DFT results

1. K₆OPo₂ [P-3m1]: r2SCAN+D3(BJ)-ATM hole conductivity effective mass (directional harmonic mean) 0.942 mₑ
2. Br₃Y [C2/m]: r2SCAN+rVV10 cell volume per atom 34.4 Å^3/atom